DFT results

trigonal ordered ZnS0.5Se0.5 [P3m1] by MACE-MPA-0 (machine-learned potential) -> energy of formation -0.76 eV per atom
cubic Ga3Au [Pm-3n] by DFT (PBEsol) -> energy of formation -0.03 eV per atom
orthorhombic TiZrGe2O8 [Immm] by DFT-LDA (remark: doubtful: it includes the strain energy of another functional's geometry) -> energy of formation -2.79 eV per atom
trigonal Au3CsAsCl [P3m1] by DFT (PBE) -> energy of formation -0.39 eV per atom
rhombohedral ZnMg2 [R32] by revPBE -> energy of formation -0.01 eV per atom
trigonal Ga3NP2 [P3m1] by PBE+D3 (remark: doubtful: it includes the strain energy of another functional's geometry) -> energy of formation -0.23 eV per atom
trigonal ordered CdS0.5Te0.5 [P3m1] by PET-OMAD-S (machine-learned potential) -> energy of formation -0.46 eV per atom
Mn2AlSb [P21] by PET-OMat-S (machine-learned potential) -> energy of formation -0.02 eV per atom